Simulation summary

formula	space group	functional	remark	volume [Å³/atom]
Rh2Ni	P-3m1	PET-OMat-S (machine-learned potential)	-	13.1
Pd₅Al	P4/mmm	EAM (force field)	doubtful: it relaxed to a cell whose proportions differ from the given one's by over 8%	15.0
lithium bismuthate (LiBiO₃)	R3c	MACE-MPA-0 (machine-learned potential)	-	12.1
SrRuFeO₆	P312	PBEsol	doubtful	12.8